crystal; space group; system; theory; remark; result
Ru₇Co; Amm2; -1% uniaxial strain along [001]; PET-OMat-S (machine-learned potential); -; "elastic strain energy 1.724 meV/atom; uniaxial stress σ (positive in tension) -4.246 GPa"
Hf₂NbN₃; I4/mmm; +2.4% uniaxial strain along [001]; MACE-MPA-0 (machine-learned potential); -; "elastic strain energy 8.065 meV/atom; uniaxial stress σ (positive in tension) 8.923 GPa"
RbF; Fm3̄m; +2% uniaxial strain along [110], other dimensions held; PET-MAD-S 1.6 (machine-learned potential); -; "elastic strain energy 1.159 meV/atom; uniaxial stress σ (positive in tension) 0.837 GPa"
Zn2SSe; P3m1; -1.5% biaxial strain in the (0001) plane; PET-OMat-S (machine-learned potential); -; "elastic strain energy 4.012 meV/atom; mean biaxial stress (tension positive) -2.006 GPa"
Ga₂InAsSb₂; I4̄m2; +4.5% shear strain between [001] and [110]; MACE-MPA-0 (machine-learned potential); -; "elastic strain energy -1.660 meV/atom; shear stress σs 0.056 GPa"
Au₁₀SnBi; C2; +1.6% uniaxial strain along [100]; MACE-MPA-0 (machine-learned potential); -; "elastic strain energy 0.388 meV/atom; uniaxial stress σ (positive in tension) 0.383 GPa"
MoCrO₄; Cmm2; +2% uniaxial strain along [100], other dimensions held; MACE-MPA-0 (machine-learned potential); doubtful: it relaxed to a cell whose proportions differ from the given one's by over 8%; "elastic strain energy 6.198 meV/atom; uniaxial stress σ (positive in tension) 8.708 GPa"
Cu₂SnS₃; Cc; -1.6% biaxial strain in the (100) plane; PBE+D3; -; "elastic strain energy 4.535 meV/atom; mean biaxial stress (tension positive) -2.273 GPa"
ScTaO₄; Cmmm; -1% biaxial strain in the (100) plane; MACE-MPA-0 (machine-learned potential); -; "elastic strain energy 3.476 meV/atom; mean biaxial stress (tension positive) -4.692 GPa"
Zr₂Ti₂CrN₅; Immm; +3% uniaxial strain along [100]; PET-OMat-S (machine-learned potential); -; "elastic strain energy 9.747 meV/atom; uniaxial stress σ (positive in tension) 9.861 GPa"
C; Fmmm; +1.5% shear strain between [010] and [001]; rVV10; -; "elastic strain energy -0.002 meV/atom; shear stress σs -0.036 GPa"
ordered Si₀.₅Sn₀.₅; C2/c; +1% biaxial strain in the (001) plane; GGA-PBE; -; "elastic strain energy 1.638 meV/atom; mean biaxial stress (tension positive) 0.951 GPa"
ordered Si₀.₅Ge₀.₂₅Sn₀.₂₅; P3m1; +2.25% uniaxial strain along [11-20]; DFT-LDA; -; "elastic strain energy 4.398 meV/atom; uniaxial stress σ (positive in tension) 2.579 GPa"
pyrochlore Lu₂Ti₂O₇; -; -2% biaxial strain in the (001) plane; MACE-MPA-0 (machine-learned potential); -; "elastic strain energy 11.82 meV/atom; mean biaxial stress (tension positive) -8.449 GPa"
ordered Hf₀.₅Ti₀.₅SiO₄; I4̄m2; +1.2% biaxial strain in the (001) plane; PET-OMat-S (machine-learned potential); -; "elastic strain energy 3.320 meV/atom; mean biaxial stress (tension positive) 4.029 GPa"
HfTiN₂O; Cm; +3.38% shear strain between [100] and [010]; MACE-MPA-0 (machine-learned potential); -; "elastic strain energy 4.778 meV/atom; shear stress σs 4.062 GPa"